Task: estimate the HISS result for one Cl atom replacing one O atom in a-In2O3 (remark: a learned potential made the glass; not checked against measurements; the sites that gave a value needn't be typical).
Answer: width (standard deviation) of the distribution over sites of V_O filling energies (from half a molecule of Cl2, charge going from 0 to +1, E_F = E_CBM) 0.33 eV and width (standard deviation) of the distribution over sites of V_O filling energies (from half a molecule of Cl2, charge going from +2 to +1, E_F = E_CBM) 0.25 eV

Task: estimate the HSE06 result for a substitutional nitrogen impurity (N_O) in amorphous In-Ga-Zn-O of composition In:Ga:Zn = 2:3:1 (remark: a learned potential made the glass; not checked against measurements, and a related check on crystals missed; the sites that gave a value needn't be typical).
Answer: width (standard deviation) of the distribution over sites of V_O filling energies (from half a molecule of N2, charge going from 0 to -1, E_F = E_CBM) 0.58 eV and width (standard deviation) of the distribution over sites of V_O filling energies (from half a molecule of N2, charge going from +2 to -1, E_F = E_CBM) 0.89 eV